Computed values

(11-20) KGeO<sub>6</sub>I surface (space group P312), 7.6 Å slab by DFT-HSE06 -> ionization energy 7.65 eV
CoPt2Ni, (100) film, about 9 Å thick ({110} on the underlying tetragonal axes) by HISS -> net moment 1.03 μB/atom
ordered BeSn<sub>0.5</sub>Si<sub>0.5</sub>As<sub>2</sub> (space group I-4), substitutional Cu on the Be site (site 2 of 2), 1 of 10 replaced by r2SCAN+SOC (remark: doubtful: it includes the strain energy of another functional's geometry) -> substitution energy 1.11 eV
(010) Zr<sub>3</sub>Fe<sub>2</sub>Si<sub>4</sub> surface (space group C2/m), 5.8 Å slab by DFT-PBEsol -> work function 4.44 eV